Computed values

- HI adsorbed on Al/Sc-terminated Al3Sc(111): detailed balance with unit sticking on optB88-vdW//rev-vdW-DF2 (remark: the same calculation in rev-vdW-DF2 missed its lab check on binding energies) log10 of the desorption rate constant in s⁻¹ (200 °C) 9.0, log10 of the desorption rate constant in s⁻¹ (300 °C) 9.9, log10 of the desorption rate constant in s⁻¹ (400 °C) 10.5
- SiHCl3_ads on molybdenum (111): detailed balance with unit sticking on r2SCAN+rVV10//rev-vdW-DF2 (remark: the same calculation in rev-vdW-DF2 missed its lab check on binding energies; some starts fell apart, so it may be short-lived) log10 of the desorption rate constant in s⁻¹ (200 °C) 7.2, log10 of the desorption rate constant in s⁻¹ (300 °C) 8.6, log10 of the desorption rate constant in s⁻¹ (400 °C) 9.6
- RhCl(PF3)2 adsorbed on Rh(211): detailed balance with unit sticking on RPBE//rev-vdW-DF2 (remark: the same calculation in rev-vdW-DF2 missed its lab check on binding energies; a bond is so stretched that an adsorbate may be little more than its pieces; some starts fell apart, so it may be short-lived) log10 of the desorption rate constant in s⁻¹ (200 °C) -5.3, log10 of the desorption rate constant in s⁻¹ (300 °C) -1.4, log10 of the desorption rate constant in s⁻¹ (400 °C) 1.4
- TaI3 on the Al-terminated (110) surface of Al3Ta: detailed balance with unit sticking on RPBE//rev-vdW-DF2 (remark: the same calculation in rev-vdW-DF2 missed its lab check on binding energies) log10 of the desorption rate constant in s⁻¹ (200 °C) -15.4, log10 of the desorption rate constant in s⁻¹ (300 °C) -9.5, log10 of the desorption rate constant in s⁻¹ (400 °C) -5.5
- WCl6 adsorbed on the Si-terminated (112) surface of tetragonal WSi2: detailed balance with unit sticking on RPBE//rev-vdW-DF2 (remark: the same calculation in rev-vdW-DF2 missed its lab check on binding energies; some starts fell apart, so it may be short-lived) log10 of the desorption rate constant in s⁻¹ (200 °C) 2.7, log10 of the desorption rate constant in s⁻¹ (300 °C) 4.9, log10 of the desorption rate constant in s⁻¹ (400 °C) 6.4
- HfCl3 on Hf/N-terminated HfN(100): detailed balance with unit sticking on r2SCAN+rVV10//rev-vdW-DF2 (remark: the same calculation in rev-vdW-DF2 missed its lab check on binding energies) log10 of the desorption rate constant in s⁻¹ (200 °C) -29.4, log10 of the desorption rate constant in s⁻¹ (300 °C) -21.1, log10 of the desorption rate constant in s⁻¹ (400 °C) -15.3
- cyclo[CH2CH2CH2CH2CH2](ads) on Ru(0001): detailed balance with unit sticking on optB88-vdW//rev-vdW-DF2 (remark: the same calculation in rev-vdW-DF2 missed its lab check on binding energies) log10 of the desorption rate constant in s⁻¹ (200 °C) 8.8, log10 of the desorption rate constant in s⁻¹ (300 °C) 10.0, log10 of the desorption rate constant in s⁻¹ (400 °C) 10.9
- SiF3CH3 adsorbed on Si-terminated C54-TiSi2(111): detailed balance with unit sticking on rev-vdW-DF2 (remark: this method missed its lab check on binding energies) log10 of the desorption rate constant in s⁻¹ (200 °C) 13.1, log10 of the desorption rate constant in s⁻¹ (300 °C) 13.4, log10 of the desorption rate constant in s⁻¹ (400 °C) 13.6
- Si3H8 on CsCl-type RuSi(110) terminated by both Ru and Si: detailed balance with unit sticking on rev-vdW-DF2 (remark: this method missed its lab check on binding energies; an adsorbate has partly split) log10 of the desorption rate constant in s⁻¹ (200 °C) -21.1, log10 of the desorption rate constant in s⁻¹ (300 °C) -14.0, log10 of the desorption rate constant in s⁻¹ (400 °C) -9.1
- Cu(iPr-amd) adsorbed on Cu(111), iPr-amd: N,N'-diisopropylacetamidinate: detailed balance with unit sticking on optB88-vdW//rev-vdW-DF2 (remark: the same calculation in rev-vdW-DF2 missed its lab check on binding energies) log10 of the desorption rate constant in s⁻¹ (200 °C) -13.0, log10 of the desorption rate constant in s⁻¹ (300 °C) -7.4, log10 of the desorption rate constant in s⁻¹ (400 °C) -3.5
- Al(CH2CHCH2)(C2H5)2 adsorbed on Al/Rh-terminated RhAl(110): detailed balance with unit sticking on r2SCAN+rVV10//rev-vdW-DF2 (remark: the same calculation in rev-vdW-DF2 missed its lab check on binding energies) log10 of the desorption rate constant in s⁻¹ (200 °C) -8.3, log10 of the desorption rate constant in s⁻¹ (300 °C) -3.5, log10 of the desorption rate constant in s⁻¹ (400 °C) -0.1
- PF3 adsorbed on Ni-terminated δ-Ni2Si(100) (axes b < a < c): detailed balance with unit sticking on RPBE//rev-vdW-DF2 (remark: the same calculation in rev-vdW-DF2 missed its lab check on binding energies) log10 of the desorption rate constant in s⁻¹ (200 °C) 5.0, log10 of the desorption rate constant in s⁻¹ (300 °C) 7.0, log10 of the desorption rate constant in s⁻¹ (400 °C) 8.3
- atomic F adsorbed on Al-terminated θ-CuAl2(001): detailed balance with unit sticking on rev-vdW-DF2 (remark: this method missed its lab check on binding energies) log10 of the desorption rate constant in s⁻¹ (200 °C) -45.2, log10 of the desorption rate constant in s⁻¹ (300 °C) -34.9, log10 of the desorption rate constant in s⁻¹ (400 °C) -27.6
- AlBr2Cl on the Al-terminated (110) surface of Al3Ti: detailed balance with unit sticking on RPBE//rev-vdW-DF2 (remark: the same calculation in rev-vdW-DF2 missed its lab check on binding energies) log10 of the desorption rate constant in s⁻¹ (200 °C) 4.5, log10 of the desorption rate constant in s⁻¹ (300 °C) 6.7, log10 of the desorption rate constant in s⁻¹ (400 °C) 8.1
- CO adsorbed on Co(0001): detailed balance with unit sticking on RPBE//rev-vdW-DF2 (remark: the same calculation in rev-vdW-DF2 missed its lab check on binding energies) log10 of the desorption rate constant in s⁻¹ (200 °C) 3.2, log10 of the desorption rate constant in s⁻¹ (300 °C) 5.3, log10 of the desorption rate constant in s⁻¹ (400 °C) 6.8
- H2 on the Si-terminated (111) surface of CoSi2: detailed balance with unit sticking on rev-vdW-DF2 (remark: this method missed its lab check on binding energies) log10 of the desorption rate constant in s⁻¹ (200 °C) 11.2, log10 of the desorption rate constant in s⁻¹ (300 °C) 11.2, log10 of the desorption rate constant in s⁻¹ (400 °C) 11.1
- CH3CH2CH2CH3 adsorbate on a Mo/Si-terminated (110) slab of tetragonal MoSi2: detailed balance with unit sticking on optB88-vdW//rev-vdW-DF2 (remark: the same calculation in rev-vdW-DF2 missed its lab check on binding energies) log10 of the desorption rate constant in s⁻¹ (200 °C) 9.8, log10 of the desorption rate constant in s⁻¹ (300 °C) 10.9, log10 of the desorption rate constant in s⁻¹ (400 °C) 11.6
- SiCl2 adsorbed on W(110): detailed balance with unit sticking on optB88-vdW//rev-vdW-DF2 (remark: the same calculation in rev-vdW-DF2 missed its lab check on binding energies; some starts fell apart, so it may be short-lived) log10 of the desorption rate constant in s⁻¹ (200 °C) -13.6, log10 of the desorption rate constant in s⁻¹ (300 °C) -8.3, log10 of the desorption rate constant in s⁻¹ (400 °C) -4.6
- HMe-amd adsorbed on Ni/Si-terminated NiSi(111), HMe-amd: N,N'-dimethylacetamidine: detailed balance with unit sticking on r2SCAN+rVV10//rev-vdW-DF2 (remark: the same calculation in rev-vdW-DF2 missed its lab check on binding energies) log10 of the desorption rate constant in s⁻¹ (200 °C) -9.4, log10 of the desorption rate constant in s⁻¹ (300 °C) -4.3, log10 of the desorption rate constant in s⁻¹ (400 °C) -0.7
- AlF(CH3CH(CH2)CH3)2 adsorbed on the Al termination of γ-TiAl(110): detailed balance with unit sticking on optB88-vdW//rev-vdW-DF2 (remark: the same calculation in rev-vdW-DF2 missed its lab check on binding energies) log10 of the desorption rate constant in s⁻¹ (200 °C) 0.7, log10 of the desorption rate constant in s⁻¹ (300 °C) 3.8, log10 of the desorption rate constant in s⁻¹ (400 °C) 6.0
- SiHI3 on the Si-terminated (111) surface of NiSi2: detailed balance with unit sticking on rev-vdW-DF2 (remark: this method missed its lab check on binding energies) log10 of the desorption rate constant in s⁻¹ (200 °C) 10.7, log10 of the desorption rate constant in s⁻¹ (300 °C) 11.7, log10 of the desorption rate constant in s⁻¹ (400 °C) 12.5
- CH2C(OH)CHCO_ads on nickel (111): detailed balance with unit sticking on RPBE//rev-vdW-DF2 (remark: the same calculation in rev-vdW-DF2 missed its lab check on binding energies) log10 of the desorption rate constant in s⁻¹ (200 °C) 11.3, log10 of the desorption rate constant in s⁻¹ (300 °C) 12.7, log10 of the desorption rate constant in s⁻¹ (400 °C) 13.6
- BH2OC(CF3)(CHC(CF3)(O)) on Ir(111): detailed balance with unit sticking on r2SCAN+rVV10//rev-vdW-DF2 (remark: the same calculation in rev-vdW-DF2 missed its lab check on binding energies; a bond is so stretched that an adsorbate may be little more than its pieces; some starts fell apart, so it may be short-lived) log10 of the desorption rate constant in s⁻¹ (200 °C) -11.1, log10 of the desorption rate constant in s⁻¹ (300 °C) -5.8, log10 of the desorption rate constant in s⁻¹ (400 °C) -2.2
- SiCl2I2 on Si-terminated TiSi(210) (b < c < a setting): detailed balance with unit sticking on optB88-vdW//rev-vdW-DF2 (remark: the same calculation in rev-vdW-DF2 missed its lab check on binding energies; an adsorbate has partly split; some starts fell apart, so it may be short-lived) log10 of the desorption rate constant in s⁻¹ (200 °C) -5.0, log10 of the desorption rate constant in s⁻¹ (300 °C) -1.2, log10 of the desorption rate constant in s⁻¹ (400 °C) 1.4